{"formula": "gaseous SiHMeCl2", "case": "name: dichloro(methyl)silane", "xc": "PBE0-D3(BJ)//ωB97X-D3(BJ)", "remark": "not checked against measurements; the ion is at best metastable", "vertical electron detachment energy of the anion [eV]": 2.37}
{"formula": "silicon-I", "case": "interstitial osmium atom, charge -1, spin 1/2, about D2d symmetry, nucleus: Si with 4 Si at 2.35 to 2.36 Å, 5.95 Å from the atom with the most spin, mean of 4 alike", "xc": "HSE06", "remark": "the isotropic part lacks core polarization", "²⁹Si principal hyperfine coupling constant (smallest in magnitude) [MHz]": 3.21, "²⁹Si A-tensor principal component of second-largest magnitude [MHz]": 3.66, "²⁹Si HF tensor principal value Aii (largest in magnitude) [MHz]": 4.04}
{"formula": "the gas-phase dissociative electron attachment e⁻ + SiH(NCO) → SiH⁻ + NCO", "xc": "ωB97M-V//ωB97X-D3(BJ)", "remark": "not checked against measurements", "reaction threshold energy from thermochemistry at 0 K [eV]": 3.62}
{"formula": "intermetallic LaNi", "sg": "#63", "case": "axes a < c < b", "xc": "RPBE + Boltzmann transport with electron-phonon scattering", "remark": "the same calculation in r2SCAN missed its lab check on Hall coefficients for a constant mean free path; so anisotropic that a polycrystal's value can lie far from the mean", "ordinary Hall effect (OHE) coefficient in a weak a-axis magnetic field at 295 K (negative for electrons) [×10⁻¹⁰ m³/C]": -2.38, "ordinary Hall effect (OHE) coefficient in a weak b-axis magnetic field at 295 K (negative for electrons) [×10⁻¹⁰ m³/C]": 0.583, "normal Hall coefficient at 295 K in a weak magnetic field parallel to c (negative for n-type conduction) [×10⁻¹⁰ m³/C]": -1.08, "ordinary Hall effect (OHE) coefficient averaged over orientations at 295 K (weak field, negative for electrons) [×10⁻¹⁰ m³/C]": -0.959, "lattice-scattering-limited Hall mobility at 295 K based on averages over directions [cm²/(V s)]": 2.8}
{"formula": "amorphous In-Ga-Zn-O (In:Ga:Zn = 1:3:2)", "case": "In atom (bonded to 5 O; 2.49 Å from the defect) at interstitial H (charge +1; as a hydroxyl; nearest metals Zn at 2.5 Å, In at 2.5 Å, Ga at 2.5 Å, Zn at 2.6 Å and In at 2.7 Å)", "xc": "HSE06 on r²SCAN geometries", "remark": "such values missed their lab check, which had only other elements; a learned potential made the glass", "QCC C_Q for In-115 [MHz]": 224}
{"formula": "gas-phase ion-pair formation e⁻ + HtBu-amd → (CH3)3CNHC(CH2)NC(CH3)3⁺ (rearranged) + H⁻ + e⁻", "case": "parent molecule: N,N'-di-tert-butylacetamidine", "xc": "ωB97M-V//ωB97X-D3(BJ)", "remark": "not checked against measurements", "reaction threshold energy from thermochemistry at 0 K [eV]": 9.07}
{"formula": "hydroxylated α-cristobalite SiO2(101) (4.9 single silanols/nm²)", "case": "reaction O-H* + SiMe3(NMe2) → O-SiMe3* + HNMe2 (SiMe3(NMe2) = (dimethylamino)trimethylsilane), surface cell area 1.63 nm²", "xc": "ωB97M-V//r²SCAN+rVV10", "remark": "r2SCAN+rVV10 missed its lab check on barriers", "energy barrier with respect to the adsorbed state [eV]": 0.49, "transition-state energy relative to the separated reactants [eV]": -0.48}
{"formula": "CuAl(100) surface Cu vacancy (C2/m, Al/Cu-terminated)", "case": "ideal bulk cut, most stable termination, unit cell with β = 125°", "xc": "r2SCAN", "remark": "not checked against measurements; a lower path may exist; this ideal face wouldn't be stable in equilibrium", "ν0 across [0-10] from the Vineyard formula [THz]": 88, "unstable-mode frequency at the saddle point, across [0-10] (magnitude) [THz]": 2.0}
{"formula": "reduced-density amorphous InGaZnO4 (ρ = 5.24 g cm⁻³)", "case": "O atom (bonded to 2 In and 1 Zn; 3.54 Å from the defect) at interstitial H (charge -1; as a hydroxyl; nearest metals Ga at 2.4 Å, Zn at 2.8 Å, In at 2.9 Å, Ga at 3.0 Å and Ga at 3.2 Å)", "xc": "LAK on r²SCAN geometries", "remark": "such values missed their lab check; a learned potential made the glass; it may ionize in a larger cell; metals trap two of the electrons, and in HSE06 such forms are almost never as stable as charge +1; includes a lasting rearrangement of the glass", "¹⁷O NMR quadrupolar coupling parameter C_Q [MHz]": 4.01}
{"formula": "NH2 on Ni-terminated delta-Ni2Si(100), cell setting b < a < c", "case": "supercell area of 1.05 nm²", "xc": "rev-vdW-DF2", "remark": "not checked against measurements", "integral formation energy per adsorbate at 1.0 nm⁻², NH3(g)/H2(g) references [eV]": -0.80, "integral formation energy per adsorbate at 3.8 nm⁻², NH3(g)/H2(g) references [eV]": -0.64, "integral formation energy per adsorbate at 5.7 nm⁻², NH3(g)/H2(g) references [eV]": -0.51, "integral formation energy per adsorbate at 7.6 nm⁻², NH3(g)/H2(g) references [eV]": -0.39, "integral formation energy per adsorbate at 9.6 nm⁻², NH3(g)/H2(g) references [eV]": -0.24}
{"formula": "bare Cu(111)", "case": "reaction HfCp(NMe2)3 → Hf(C5H5)(NMe2)2* + NMe2* (HfCp(NMe2)3 = (cyclopentadienyl)tris(dimethylamido)hafnium) at a full inhibitor layer of hexafluoroacetylacetone (enol) (bound by Hhfac → C5HO2F6* + ½ H2; 2.7 per nm²), less one molecule per cell,, 1.48 nm² cell, gas at 10 Pa", "xc": "transition-state theory on rev-vdW-DF2//r²SCAN+rVV10", "remark": "not checked against measurements; an unconfirmed saddle; the inhibitors move aside, over an unknown barrier; the product can fall back, so it assumes a further step that takes 1 s; with estimated vibrations", "base-10 logarithm of the per-site net rate in s⁻¹ at 150 °C, assuming no competing reactions": -21.6, "base-10 logarithm of the per-site net rate in s⁻¹ at 250 °C, assuming no competing reactions": -20.8, "base-10 logarithm of the per-site net rate in s⁻¹ at 350 °C, assuming no competing reactions": -20.2}
{"formula": "monoclinic ZrO2 (P21/c) with uncompensated O vacancies on 1.56% of O sites", "case": "unstrained Zr32O63 supercell", "xc": "r²SCAN+rVV10", "ECN(Zr)": 6.6, "mean bond length around Zr [Å]": 2.141, "ECN(O)": 3.4, "mean bond length around O [Å]": 2.141}
{"formula": "hydroxylated monoclinic HfO2(-111) (2.3 terminal OH and 2.3 bridging OH per nm²) with adsorbed HfCl4", "case": "undissociated, 0.76 molecules/nm²", "xc": "HSE06-D3//r²SCAN+rVV10", "remark": "not checked against measurements; partly dissociated, with a bond stretched by over 18%; at best metastable, as a reacted form is lower in r2SCAN+rVV10; a bond of the surface opens", "adsorption energy (negative if bound) [eV]": -3.42}
{"formula": "surface reaction CH2NH(ad) → CH2(ad) + NH(ad) on Si-terminated TiSi2(021) (C49 phase, axis order a < c < b)", "xc": "RPBE//rev-vdW-DF2", "remark": "the surface itself rearranges", "energy barrier for the surface reaction from the adsorbed initial state [eV]": 0.87}
{"formula": "model 2 of the SiO2/Si(001) interface", "case": "Si atom (bonded to 1 H at 1.48 Å, 1 O at 1.62 Å and 2 Si at 2.30 to 2.31 Å; bonded to the added H; 2.3 Å into the Si from the interface) at a regular Si-Si bond with added H (charge 0; spin moment 1 μB; 1.8 Å into the Si from the interface) in a stack", "xc": "PBEsol ΔSCF on HSE06 geometries", "remark": "atoms' shifts narrowly missed their lab check; one small model of the interface; atoms move off their sites; the passivant doesn't stay bonded at the defect; the named bond stays whole, and another breaks; the frozen core made Si's shifts 12% too large in test molecules", "Si 2p ΔBE (initial-state part, ref. mean BE inside the Si without the defect) [eV]": 0.04, "final-state contribution to the Si 2p core-level shift relative to the mean line inside defect-free Si [eV]": 0.52}
{"formula": "Ga-Zn-O in the amorphous phase (Ga:Zn at. ratio 5:1)", "case": "O atom (bonded to 3 Ga at 1.82 to 1.95 Å) (the lower in coupling of 2 such), pristine structure from quench run 1", "xc": "HSE06 on r²SCAN geometries", "remark": "such values missed their lab check; a learned potential made the glass", "¹⁷O NMR quadrupolar coupling parameter C_Q [MHz]": 5.81}
{"formula": "Ir adatom on O-precovered Ir(111) (5.8 O/nm²)", "case": "supercell area of 1.03 nm²", "xc": "rev-vdW-DF2", "remark": "this method missed its lab check on clean surfaces", "formation energy relative to Ir(s) [eV]": 1.52, "weakening of adsorption relative to the clean surface (positive if weaker) [eV]": -0.31}
{"formula": "clean Ru(0001)", "case": "reaction [C6H5N]H* + Ru(dmpd)2 → [C6H5N]Ru(dmpd)* + Hdmpd (Ru(dmpd)2 = bis(2,4-dimethylpentadienyl)ruthenium) at a full inhibitor layer of aniline (bound by aniline → C6H6N* + ½ H2; 1.9 per nm²), surface cell area 1.57 nm²", "xc": "r²SCAN+rVV10", "remark": "a spectator ligand has slipped on or left its metal", "partial charge of the reacting N atom at the transition state from Bader analysis [e]": -1.16, "partial charge of the reacting H atom at the transition state from Bader analysis [e]": 0.28, "partial charge of the reacting Ru atom at the transition state from Bader analysis [e]": 0.85, "partial charge of the reacting C atom at the transition state from Bader analysis [e]": -0.24}
{"formula": "gaseous TiPhCl3", "case": "name: trichloro(phenyl)titanium", "xc": "PBE0-D3(BJ)//ωB97X-D3(BJ)", "remark": "not checked against measurements", "vertical ionization potential [eV]": 9.41, "AIE [eV]": 8.99, "VEA [eV]": 1.99, "adiabatic electron affinity (AEA) [eV]": 2.43, "vertical electron detachment energy of the anion [eV]": 2.80}
{"formula": "reaction 3 MoO2Cl2(g) + 5 Si2Cl6(g) + 6 H2(g) → Mo3Si(s) + 9 SiCl4(g) + 6 H2O(g)", "xc": "ωB97M(2) with measured sublimation enthalpies and rev-vdW-DF2's formation energy of the solid", "remark": "the same calculation in ωB97M-V missed its lab check", "change in enthalpy on reaction, ΔH, at 298 K [eV]": -7.42}
{"formula": "wurtzite gallium nitride", "sg": "#186", "case": "oxygen-phosphorus pair (O_N–P_N), in the q = +1 charge state", "xc": "r2SCAN", "remark": "such values missed their lab check, which had only other elements", "Ga 2p binding energy shift relative to defect-free bulk in the initial-state approximation (single atom 1.4 Å from the defect centre) [eV]": 0.92, "Ga 2p binding energy shift relative to defect-free bulk in the initial-state approximation (single atom 2.4 Å from the defect centre) [eV]": 0.51, "initial-state chemical shift of the Ga 2p binding energy with respect to the defect-free host, averaged over 2 atoms located 2.5 Å from the center of the defect [eV]": 0.86, "initial-state chemical shift of the Ga 2p binding energy with respect to the defect-free host, averaged over 2 atoms located 3.4 Å from the center of the defect [eV]": 0.41, "Ga 2p binding energy shift relative to defect-free bulk in the initial-state approximation (single atom 3.5 Å from the defect centre) [eV]": 0.77}
{"formula": "zinc-blende AlAs", "sg": "F-43m", "case": "interstitial Fe, with the pure elements as reservoirs", "xc": "HSE06", "remark": "a lower state may be missing; a hybrid suits this metal reservoir poorly; not checked against measurements", "formation energy with the Fermi level at midgap [eV]": 1.52, "equilibrium charge state for a mid-gap Fermi level [e]": 1, "charge-state +2 formation energy (EF at the VB maximum) [eV]": 0.12, "charge-state +1 formation energy (EF at the VB maximum) [eV]": 0.48, "charge-state 0 formation energy (EF at the VB maximum) [eV]": 2.24}
{"formula": "SiCH3(a) + H(a) → CH4(a) + Si(a) on Co(0001)", "xc": "harmonic transition-state theory on rev-vdW-DF2", "remark": "this method missed its lab check on barriers", "log10 of the site-normalized forward rate constant in s⁻¹ at unit coverages, 200 °C": -9.9, "log10 of the site-normalized forward rate constant in s⁻¹ at unit coverages, 300 °C": -5.9, "log10 of the site-normalized forward rate constant in s⁻¹ at unit coverages, 400 °C": -3.0, "log10 of the reverse rate constant in s⁻¹ at 300 °C, per site at unit coverages": -1.0}
{"formula": "Si-terminated TaSi2(10-12) with one Ta atom 3.3 Å below the surface replaced by F", "case": "F displaced from the lattice site after relaxation", "xc": "rev-vdW-DF2", "remark": "this method missed its lab check on pure metals; a host atom moved far off its site; metastable, as the impurity lies lower away from the site", "incorporation energy of F in place of Ta (F supplied by gaseous HF minus ½ H2, displaced atom going to crystalline Ta) [eV]": 4.05, "energy of segregation from the corresponding site 4.2 Å deep to this site (negative if favorable) [eV]": -0.15}
{"formula": "an O vacancy with added 2 F near the interface of amorphous HfO2 on amorphous In2O3", "case": "6.5 Å into the amorphous In2O3 from interface 1", "xc": "HISS", "remark": "one site in one model; not checked against measurements", "energy released on binding 2 free F atoms at constant charge +1 [eV]": 8.40, "energy released on binding 2 free F atoms at constant charge 0 [eV]": 10.11}
{"formula": "β-Si3N4", "sg": "P63/m", "case": "vacancy of N, charge +2, spin 1/2, on the N site with 3 Si at a mean 1.73 Å, about Cs symmetry, nucleus: Si with 4 N at 1.72 to 1.76 Å, 2.96 Å from the atom with the most spin, mean of 4 alike", "xc": "HSE06", "remark": "this charge is never the stable one; the isotropic part lacks core polarization", "²⁹Si principal hyperfine coupling constant (smallest in magnitude) [MHz]": -4.97, "²⁹Si A-tensor principal component of second-largest magnitude [MHz]": -5.07, "²⁹Si HF tensor principal value Aii (largest in magnitude) [MHz]": -6.11}
{"formula": "gaseous BH2(NH3)", "case": "name: amminedihydridoboron", "xc": "ωB97M-V//ωB97X-D3(BJ)", "remark": "not checked against measurements", "vertical ionization potential [eV]": 6.03, "AIE [eV]": 5.54, "EA (adiabatic, anion made up of loosely associated fragments) [eV]": 1.67, "vertical detachment energy (VDE) of the anion as a loosely bound fragment complex [eV]": 1.59}
{"formula": "4H-silicon carbide", "case": "oxygen-oxygen pair (O_i–O_i), most favourable atomic arrangement for each defect charge", "xc": "DD-r²SCAN", "remark": "not checked against measurements", "lowest of the three principal elastic dipole components, charge -2, Fermi level pinned to the VBM (positive = lattice dilation) [eV]": 16.1, "intermediate principal value of the elastic dipole tensor (positive = expansive) for charge state -2, Fermi level at the VBM [eV]": 18.0, "highest elastic dipole principal value for the defect with charge -2, Fermi level at the top of the valence band (expansion positive) [eV]": 42.4}
{"formula": "reactant complex of the gas-phase ligand exchange Pt(CH3)3Cp + BH3 → PtH(CH3)2Cp + BH2CH3", "case": "2S+1 = 1", "xc": "ωB97M-V//ωB97X-D3(BJ)", "remark": "not checked against measurements", "298 K enthalpy referenced to the isolated reactants [kJ mol⁻¹]": -44.5}
{"formula": "gas-phase dissociative ionization e⁻ + OEt → HCHO⁺ + CH3 + 2 e⁻", "case": "parent molecule: ethoxyl radical", "xc": "CCSD(T)//ωB97X-D3(BJ)", "remark": "not checked against measurements; a structure keeps a stray imaginary mode", "reaction threshold energy from thermochemistry at 0 K [eV]": 11.31}
{"formula": "Al6Re", "sg": "Cmcm", "case": "antisite disorder, long-range order parameter 0.75, where 1 is ordered and 0 random", "xc": "PBEsol", "remark": "the perfect host distorts too", "typical nearest-neighbour Re–Re separation [Å]": 3.79, "typical separation of Re from its nearest Al neighbour [Å]": 2.53, "typical nearest-neighbour Al–Al separation [Å]": 2.66}
{"formula": "interstitial oxygen in amorphous indium gallium oxide (In:Ga = 1:5)", "case": "EF = Ec, μ = ½E(O2), O_a–O_b peroxo species when q = 0, r(O_a–Ga) = 1.97, 2.01 Å, r(O_b–Ga) = 1.92, 2.02 Å", "xc": "HISS", "remark": "a learned potential made the glass; not checked against measurements, and a related check on crystals missed; a single hole may be bound too weakly; one site in one model", "formation energy in charge state -1 [eV]": 0.04}